Calculated properties

When hexagonal BeZn2STe2 (space group P6_3mc, No. 186) (+3% biaxial strain in (11-20), no Poisson relaxation) is calculated with PBEsol+D3(BJ), the computed bandgap is 0.2 eV. When tetragonal AlN (space group P4_2/mnm, No. 136) is calculated with HISS, the computed bandgap is 6.2 eV. Measurements on AlN (wurtzite, P63mc) find a band gap of 6.2 eV (300 K, direct). When trigonal MgCd2S3 (space group P-3m1, No. 164) is calculated with r2SCAN, the computed bandgap is 1.4 eV. We ran WC on cubic HfPd2Sn (space group Fm-3m, No. 225) (in the LiPd2Sn lattice) and found that its computed bandgap is 0.0 eV.